| Formula | Symmetry | System | Functional | Result | experimental value |
|---|---|---|---|---|---|
| Al2Zr4CN | P-3m1, #164 | - | PBEsol | density of states within about 0.2 eV of the Fermi level 0.390 states/eV per atom; shear modulus (Hill average) 95.79 GPa; Young's modulus (Hill average) 233.8 GPa; elastic constant C11 263.3 GPa; elastic constant C12 64.91 GPa; elastic constant C13 90.74 GPa | - |
| ZrSi2N3 | P-3m1, #164 | - | LDA | density of states within about 0.2 eV of the Fermi level 0.256 states/eV per atom | - |
| ZrVC2 | P4/mmm | - | PBEsol | density of states within about 0.2 eV of the Fermi level 0.467 states/eV per atom; mean Fermi velocity 4.065 10⁵ m/s; shear modulus (Hill average) 181.8 GPa; Young's modulus (Hill average) 442.0 GPa; elastic constant C11 489.4 GPa; elastic constant C12 169.6 GPa | - |
| CaCu5-type Cu5Y | P6/mmm, #191 | - | AM05 | density of states within about 0.2 eV of the Fermi level 0.555 states/eV per atom | - |
| Pd2Ti | I4/mmm, #139 | - | PBE | density of states within about 0.2 eV of the Fermi level 0.715 states/eV per atom; mean Fermi velocity 3.165 10⁵ m/s; Drude plasma energy (mean over directions) 4.329 eV; Drude plasma energy (in the basal plane) 4.783 eV; Drude plasma energy (along c) 3.235 eV; resistivity times mean free path, ρλ (mean over directions) 11.35 10⁻¹⁶ Ω m² | - |
| L10 AuCu | P4/mmm | - | PBEsol | density of states within about 0.2 eV of the Fermi level 0.300 states/eV per atom; shear modulus (Hill average) 33.03 GPa; Young's modulus (Hill average) 93.11 GPa; elastic constant C11 194.9 GPa; elastic constant C12 155.4 GPa; elastic constant C13 166.6 GPa | AuCu (fcc, Fm-3m): Young's modulus = 102.97 GPa (polycrystal) |
| B11 AgZr | - | - | optB88-vdW | density of states within about 0.2 eV of the Fermi level 0.572 states/eV per atom; mean Fermi velocity 4.957 10⁵ m/s | - |
| AlRu2Ta3 | P4/mmm, #123 | - | LDA | density of states within about 0.2 eV of the Fermi level 0.704 states/eV per atom | - |
| CdLi | Fd-3m, #227 | lattice fixed to that of LiAl | r2SCAN | density of states within about 0.2 eV of the Fermi level 0.279 states/eV per atom; mean Fermi velocity 11.68 10⁵ m/s; Drude plasma energy (mean over directions) 8.105 eV; resistivity times mean free path, ρλ (mean over directions) 9.118 10⁻¹⁶ Ω m² | - |
| CrB-type CaSi | - | (001)-plane biaxial strain: +1.6% | optB86b-vdW | density of states within about 0.2 eV of the Fermi level 0.457 states/eV per atom; mean Fermi velocity 3.685 10⁵ m/s; energy relative to the unstrained cell 4.269 meV/atom; mean in-plane stress, positive in tension 1.821 GPa | - |
| δ′-Ti2N | I41/amd, #141 | - | r²SCAN+D3(BJ)-ATM | density of states within about 0.2 eV of the Fermi level 0.406 states/eV per atom; Drude plasma energy (mean over directions) 3.108 eV; Drude plasma energy (in the basal plane) 3.287 eV; Drude plasma energy (along c) 2.714 eV; resistivity times mean free path, ρλ (mean over directions) 17.72 10⁻¹⁶ Ω m²; resistivity times mean free path, ρλ (in the basal plane) 15.43 10⁻¹⁶ Ω m² | - |
| V | Im-3m | at 6 GPa | PBEsol | density of states within about 0.2 eV of the Fermi level 1.692 states/eV per atom; mean Fermi velocity 4.190 10⁵ m/s; shear modulus (Hill average) 37.65 GPa; Young's modulus (Hill average) 106.8 GPa; elastic constant C11 323.6 GPa; elastic constant C12 168.4 GPa | V (Im-3m) at ambient pressure: Young's modulus = 124 GPa, C11 = 228 GPa (single crystal); V (bcc, Im-3m) at ambient pressure: shear modulus = 48.1 GPa (polycrystal); V (cubic, Im-3m) at ambient pressure: C12 = 118.7 GPa (single crystal, 300 K) |
| CuZn | Pmma, #51 | - | r2SCAN | density of states within about 0.2 eV of the Fermi level 0.235 states/eV per atom; mean Fermi velocity 12.47 10⁵ m/s; Drude plasma energy (mean over directions) 9.632 eV; resistivity times mean free path, ρλ (mean over directions) 7.179 10⁻¹⁶ Ω m² | - |
| RuTa2N3 | P-62m, #189 | - | r²SCAN+SOC | density of states within about 0.2 eV of the Fermi level 0.338 states/eV per atom; Drude plasma energy (mean over directions) 4.056 eV; Drude plasma energy (in the basal plane) 3.252 eV; Drude plasma energy (along c) 5.310 eV; resistivity times mean free path, ρλ (mean over directions) 14.88 10⁻¹⁶ Ω m²; resistivity times mean free path, ρλ (in the basal plane) 20.85 10⁻¹⁶ Ω m² | - |
| B2 GaNi | - | - | PBEsol | density of states within about 0.2 eV of the Fermi level 0.428 states/eV per atom; mean Fermi velocity 7.294 10⁵ m/s; shear modulus (Hill average) 47.98 GPa; Young's modulus (Hill average) 132.0 GPa; elastic constant C11 198.1 GPa; elastic constant C12 165.4 GPa | - |
| Ni2YP2 | I4/mmm, #139 | - | LDA | density of states within about 0.2 eV of the Fermi level 0.291 states/eV per atom | - |
| Hg2La | P6/mmm, #191 | - | PBEsol | density of states within about 0.2 eV of the Fermi level 0.684 states/eV per atom; mean Fermi velocity 5.562 10⁵ m/s; shear modulus (Hill average) 29.51 GPa; Young's modulus (Hill average) 76.55 GPa; elastic constant C11 138.3 GPa; elastic constant C12 54.11 GPa | - |
| Y2C | R-3m, #166 | (0001)-plane biaxial strain: -1% | PBE | density of states within about 0.2 eV of the Fermi level 0.884 states/eV per atom; mean Fermi velocity 2.266 10⁵ m/s; energy relative to the unstrained cell 2.862 meV/atom; mean in-plane stress, positive in tension -1.902 GPa | - |
| BeSTe4 | I-4, #82 | - | PBE | density of states within about 0.2 eV of the Fermi level 0.202 states/eV per atom | - |
| infinite-layer CuCaO2 | - | under 5 GPa pressure | PBEsol | density of states within about 0.2 eV of the Fermi level 0.172 states/eV per atom; mean Fermi velocity 6.777 10⁵ m/s; Drude plasma energy (mean over directions) 4.443 eV; Drude plasma energy (in the basal plane) 5.420 eV; Drude plasma energy (along c) 0.674 eV; resistivity times mean free path, ρλ (mean over directions) 17.73 10⁻¹⁶ Ω m² | - |
| NbTaMo2 | Fm-3m | on the lattice of NbWMo2 | PBEsol | density of states within about 0.2 eV of the Fermi level 0.565 states/eV per atom; mean Fermi velocity 8.316 10⁵ m/s | - |
| MoIrCo2 | P4/mmm | on the lattice of TaIrCo2 | PBE | density of states within about 0.2 eV of the Fermi level 0.889 states/eV per atom; mean Fermi velocity 2.786 10⁵ m/s; spin polarisation near the Fermi level 3.66 %; largest spin moment on one atom 0.571 μB | - |
| Pd2LaGe2 | I4/mmm, #139 | - | PBE | density of states within about 0.2 eV of the Fermi level 0.522 states/eV per atom | - |
| B2 ZnY | Pm-3m, #221 | uniaxial [001] strain of +3%, laterally clamped | PBEsol | density of states within about 0.2 eV of the Fermi level 1.145 states/eV per atom; mean Fermi velocity 2.902 10⁵ m/s; Drude plasma energy (mean over directions) 4.052 eV; Drude plasma energy (in the basal plane) 3.884 eV; Drude plasma energy (along c) 4.370 eV; resistivity times mean free path, ρλ (mean over directions) 11.21 10⁻¹⁶ Ω m² | - |